Within r²SCAN+D3(BJ), monoclinic C5Cl2BrI2N (P21/c) is found to have a lowest optical phonon at the zone centre (negative if imaginary) of 14.62 cm⁻¹, a mean electronic relative permittivity of 3.473 and a long-wavelength refractive index (mean over directions) of 1.863.
Within SevenNet-0+D3(BJ) (machine-learned potential), rhombohedral In6AlSb7 (R3) is found to have a lowest optical phonon at the zone centre (negative if imaginary) of 41.21 cm⁻¹.
Within r²SCAN, cubic MgZrPdCd (F-43m) is found to have a lowest optical phonon at the zone centre (negative if imaginary) of 86.12 cm⁻¹.
Within PET-OMat-S (machine-learned potential), rhombohedral Fe3CuSi4 (R3) is found to have a lowest optical phonon at the zone centre (negative if imaginary) of 171.5 cm⁻¹.